DFT results

| Compound | Space group | System | Method | Remark | Result |
|---|---|---|---|---|---|
| Pb3TiO5 | P21 | Al substitutional on Pb (AlPb) (site 2 of 3), 1/12 substitution | r²SCAN+rVV10 | doubtful: the result may have an error that comes from the set-up or the analysis | maximum local spin moment 0.095 μ_B |
| La3NiIn3Ge2(10-10) | P-62m | t_film = 19.4 Å | DFT-PBEsol | - | DOS within ~0.2 eV of EF 0.552 states/eV per atom |
| Fe8Al2Si(001) | C2/m | t_film = 5.3 Å | N12 | - | E_vac − EF 3.80 eV |
| BeCd2SeTe2 | Imm2 | (100) surface, 8.4 Å film | DFT-HSE06 | - | electron affinity (EA) 3.43 eV |
| ordered Hf0.5Ti0.5Se2 | - | 2D sheet | DFT-HSE06 | - | ionisation energy 5.76 eV |
| Sc4SiSe3 | I4/mmm | (100) surface, 13.5 Å film | DFT-PBEsol | - | surface energy γ 0.68 J/m^2 |
| ZnHg2Se3 | Cm | - | N12 | - | volume per atom 27.0 Å3/atom |
| FrTl3I4 | Cmmm | neutral Tl vacancy (VTl) (site 1 of 2), 32-atom supercell, referenced to the pure elements | DFT-HSE06 | doubtful: it includes the strain energy of another functional's geometry | formation energy E_f 2.43 eV |
| Yb5Ag3 | Fmmm | Hf substituting for Yb (9-fold site), 1 in 20 | DFT-HSE06 | doubtful: it includes the strain energy of another functional's geometry | substitutional energy 1.85 eV |
| NbNi2 | P63/mmc | (10-10) surface, 8.2 Å film | BEEF-vdW | - | E_vac − EF 4.45 eV |
| ScZrIrAg | F-43m | - | PET-MAD-S 1.6 (machine-learned potential) | - | longitudinal sound velocity vl (polycrystalline) 4.304 km/s; polycrystalline transverse sound velocity 1.940 km/s; ΘD (elastic) 246.7 K |
| Y5ScCu4(110) | P4/mmm | t_film = 9.7 Å | DFT-PBEsol | - | E_vac − EF 3.15 eV |
| SrMg2Pt | Cmcm | (001) surface, 16.2 Å film | DFT (LDA) | - | DOS within ~0.2 eV of EF 0.542 states/eV per atom |
| TaNbCo | Fmmm | (110) surface, 6.4 Å film | SOGGA | - | E_vac − EF 4.22 eV |
| SrAgCu2Sb2 | P-3m1 | - | DFT-r2SCAN | - | length of lattice vector a 4.412 angstrom; c lattice constant 7.884 angstrom; theoretical density 7.072 g/cm³; nearest-neighbor distance averaged over all atoms 2.786 angstrom; minimum distance between any two atoms 2.658 angstrom |
| Ta2Si(100) | Pnma | t_film = 13.4 Å | DFT (LDA) | doubtful: it includes the strain energy of another functional's geometry | surface energy γ 3.50 J/m^2 |
| Ta2Rh2In | - | thin film exposing the (001) face, thickness ≈ 8 Å, indices referred to the ordered cell, Nb substituted for the outermost Ta | DFT-HSE06 | - | DOS within ~0.2 eV of EF 0.848 states/eV per atom |
| Cs2MnBr6 | Fm-3m | Nb substitutional on Mn (NbMn), 1/4 substitution | DFT-HSE06 | - | computed widest band gap in the vicinity of the Fermi level 0.600 eV; computed gap between the highest occupied and lowest unoccupied levels 0.000 eV; total spin magnetic moment of the cell 10 μ_B; maximum local spin moment 3.847 μ_B |
| SrCuAs | - | thin film exposing the (11-20) face, thickness ≈ 8 Å, indices referred to the ordered cell, Sb substituted for the outermost As | HISS | - | computed E_gap 0.31 eV |
| Pd4NiIn5 | P4/mmm | (110) surface, 6.8 Å film | r²SCAN+rVV10 | - | DOS within ~0.2 eV of EF 0.501 states/eV per atom |
| NbS | P3m1 | Pd substitutional on Nb (PdNb), 1/18 substitution | MACE-MPA-0 (machine-learned potential) | - | substitutional energy 1.63 eV |
| CuCd2InS4 | I-42m | - | DFT-PBEsol | - | elastic stiffness c44 31.19 GPa; VRH Poisson's ratio 0.358; longitudinal sound velocity vl (polycrystalline) 4.474 km/s; polycrystalline transverse sound velocity 2.102 km/s; ΘD (elastic) 249.0 K |
| TiPdNi4 | F-43m | In substitutional on Pd (InPd), 1/4 substitution | DFT-PBEsol | - | DOS within ~0.4 eV of EF 0.934 states/eV per atom |
| In5AlP6 | C2 | Te substitutional on P (TeP) (site 3 of 3), 1/18 substitution | r²SCAN+SOC | doubtful: it includes the strain energy of another functional's geometry | substitutional energy 1.23 eV |